Crystal & Symmetry & Case & Method & Remark & Directional harmonic mean hole mass ⟨1/m_h*⟩⁻¹ [mₑ] \\
\hline
MgSn2O5 & Cmcm, no. 63 & -1% axial strain in the [010] direction & DFT (PBE) & doubtful & 1.886 \\